adlayer of iPr-dad on Al/Co-terminated CoAl(110), 1.6 nm² cell, iPr-dad: 1,4-diisopropyl-1,4-diazabutadiene / rev-vdW-DF2 / work function for an areal density of 0.6 adsorbates per nm² 4.22 eV / mean net charge per adsorbate from Bader analysis, coverage 0.6 per nm² -1.65 e / work function for an areal density of 1.3 adsorbates per nm² 3.76 eV / mean net charge per adsorbate from Bader analysis, coverage 1.3 per nm² -1.68 e / work function for an areal density of 1.9 adsorbates per nm² 3.34 eV / mean net charge per adsorbate from Bader analysis, coverage 1.9 per nm² -1.75 e
amorphous Si₂N₂O (1.7 NH₂/nm², 3.4 OH/nm², 3.4 NH/nm²), reaction OH* + aniline → NHPh* + H2O, 1.18 nm² cell / r2SCAN+rVV10 (remark: one patch of a glass that a learned potential made; the slab has a lower form) / atoms-in-molecules (AIM) charge of the reacting Si atom at the transition state 3.20 e / atoms-in-molecules (AIM) charge of the reacting O atom at the transition state -1.35 e / atoms-in-molecules (AIM) charge of the reacting N atom at the transition state -1.46 e / atoms-in-molecules (AIM) charge of the reacting H atom at the transition state 0.62 e
Ir in Fm-3m, randomly placed Al atoms on Ir sites, 2.9 per 100 lattice sites / PBEsol / typical nearest-neighbour Al–Al separation 4.48 angstrom / typical separation of Al from its nearest Ir neighbour 2.69 angstrom / typical nearest-neighbour Ir–Ir separation 2.70 angstrom
wurtzite GaN in P63mc, Mg on Ga's site, charge -1 / HSE06 / on-site IFC of Mg (softest axis) 12.9 eV/Å² / on-site IFC of Mg (intermediate axis) 14.3 eV/Å² / on-site IFC of Mg (stiffest axis) 14.3 eV/Å²
gallium(III) phosphide, point defect Vac_P, charge +1, atom: Ga with 3 P at 2.38 to 2.44 Å, 2.1 Å from the defect / r²SCAN (remark: the vacancy's electrons may be shared out unevenly) / QTAIM atomic charge of Ga in the ground state 0.52 e / Ga Bader charge variation ΔQ with respect to the perfect lattice -0.28 e
anatase cell of 16 TiO₂ units in which aluminum replaces 2 of the titanium atoms and 1 oxygen atom is missing, one quasi-random cell, stress-free, space group P1, the ideal anatase cell's axes a ≤ b / PBEsol on r2SCAN+rVV10 geometries (remark: this method missed its lab check) / aa component of the electronic dielectric tensor 6.22 / ε_∞ (E ∥ b) 5.99 / optical-frequency dielectric constant for E ∥ c 5.73
SF6 adsorbed on W(110), with half a layer of O in threefold hollows (2×1), coverage 0.88 per nm², intact / r2SCAN+rVV10 (remark: not checked against measurements; at best metastable, as a reacted form is lower in r2SCAN+rVV10) / binding energy to the surface (negative if bound) -0.32 eV
rearranged form of amorphous SiO2 with OH, after adsorbing 2.8 HCl per nm², reaction HCl(g) → HCl(surface, split or whole), 1.45 nm² cell / RPA@PBEsol//r2SCAN+rVV10 (remark: not checked against measurements; a rebuilt layer, which a real surface needn't reach; one patch of a glass that a learned potential made) / average ΔE of reaction over the coverage range from zero to the present coverage -0.36 eV
pair of neutral As and Mo atoms in vacuum, lowest electronic state found, relative to the separate atoms / scalar-relativistic PBE0 (remark: not checked against measurements) / pair potential V(r) at r = 0.7 Å 644.1 eV / pair potential V(r) at r = 0.8 Å 392.4 eV / pair potential V(r) at r = 0.9 Å 249.0 eV / pair potential V(r) at r = 1 Å 160.5 eV / pair potential V(r) at r = 1.1 Å 104.0 eV / pair potential V(r) at r = 1.2 Å 67.84 eV
aniline adsorbed on Si0.5Ge0.5(100), with OH on each dimer's Si and H on its Ge, on alternate sides of the row, coverage 0.82 per nm², intact / r2SCAN+rVV10 (remark: one random arrangement of the alloy) / deformation energy of the surface 0.13 eV / adsorbate deformation energy 0.08 eV / interaction energy between the deformed adsorbate and the deformed surface -0.97 eV / E_ads,nl (nonlocal dispersion part of the adsorption energy) -0.30 eV
non-crystalline In–Ga–Zn oxide with [In]:[Ga]:[Zn] = 1:3:2, O atom (bonded to 2 Ga and 1 Zn at 1.83 to 1.95 Å), defect-free, quenched sample 3 / r2SCAN with semicore states (remark: such values missed their lab check; a learned potential made the glass) / ¹⁷O C_Q 5.22 MHz
the gas-phase ion-pair formation e⁻ + Sb(iPr)Cl2 → Sb(iPr)Cl⁺ + Cl⁻ + e⁻ / CCSD(T)//ωB97X-D3(BJ) (remark: not checked against measurements) / E_th (thermochemical, 0 K) 7.65 eV
elemental mercury in R3̄m, r2SCAN structure / PBEsol (remark: the lattice has imaginary phonons at 295 K in one or more functionals) / ρ₀λ product along a (constant mean free path approximation) 13.5 ×10⁻¹⁶ Ω m² / (ρ₀λ)_c, constant mean free path 10.0 ×10⁻¹⁶ Ω m² / product of bulk resistivity and electron mean free path ρ_0λ (constant λ, conductivity averaged over directions) 12.1 ×10⁻¹⁶ Ω m²
N on O's site in amorphous In-Ga-Zn oxide (In:Ga:Zn = 2:1:3), at an O site originally bonded to Zn at 1.89 Å, In at 2.05 Å, In at 2.12 Å / HSE06 (remark: a learned potential made the glass; not checked against measurements, and a related check on crystals missed; the RPA puts such levels lower in energy; one site in one model) / E_CBM - E(+1/-1) 0.19 eV
interstitial H in amorphous In-Ga-Zn oxide (In:Ga:Zn = 3:1:1), 168-atom sample no. 4, Fermi level at the conduction band minimum, against ½H2 / r²SCAN (remark: a learned potential made the glass; not checked against measurements) / ΔE_f of the most stable configuration among the sites, q = +1 -1.41 eV / minimum formation energy across sites in the -1 charge state, excluding non-hydride configurations at -1 1.07 eV
Ta((CH3)3CN)(N(CH3)2)3 adsorbed on N-terminated ε-TaN(10-11) / r2SCAN+rVV10//rev-vdW-DF2 (remark: the same calculation in rev-vdW-DF2 missed its lab check on binding energies; some starts fell apart, so it may be short-lived) / harmonic-oscillator adsorption free energy at 10 Pa, 200 °C -2.68 eV / harmonic-oscillator adsorption free energy at 10 Pa, 300 °C -2.30 eV / harmonic-oscillator adsorption free energy at 10 Pa, 400 °C -1.93 eV